Calculated properties

Formula  Case  Method  Result
gallium nitride  nitrogen–boron complex (N(i)–B(Ga)), charge +1, Cs symmetry, local vibrational mode: the highest of 8, mainly a stretch of N-N  DFT-r2SCAN  isotope shift of the harmonic wavenumber (¹⁵N in place of ¹⁴N at the defect's N) -25.2 cm-1; isotope shift of the harmonic wavenumber (¹⁵N in place of ¹⁴N at an N 1.27 Å from the defect's N) -23.7 cm-1
monatomic hydrogen adsorbed on the (110) facet of CoAl terminated by both Al and Co after uptake of 3.3 iodine adatoms per square nanometer  surface cell area 0.91 nm²  rev-vdW-DF2  shortest bond from adsorbate H to surface Co 1.70 Å